1. galena (PbS) [Fm3̄m, no. 225], +3.6% (001) biaxial strain, out-of-plane dimension fixed: GW (G0W0 from PBE) theoretical band gap 0.95 eV; vs observed: unstrained PbS (cubic, Fm-3m): band gap = 0.41 eV (298 K)
2. B2 YZn: optB88-vdW density of states within about 0.2 eV of the Fermi level 1.165 states/eV per atom, mean Fermi velocity 2.903 10⁵ m/s
3. trigonal AsGaPSc [P3m1, no. 156]: PW91 volume 25.2 Å³ per atom
4. hcp Mg: PBE (remark: without LO-TO splitting) highest zone-center phonon 246 cm⁻¹; vs observed: highest zone-centre phonon = 7.23 THz, or 241 cm⁻¹ (hcp, 290 K, Γ3+ mode, from force-constant fit to measured phonon data)